Calculations on a neutral Sr monovacancy (16-fold site) in Sr$_5$Al$_6$ (No. 187) (in the aluminum-rich limit, using a cell of 33 atoms) with r2SCAN+SOC (remark: doubtful: it includes the strain energy of another functional's geometry) yield a defect formation enthalpy ΔH$_f$ of 0.91 eV.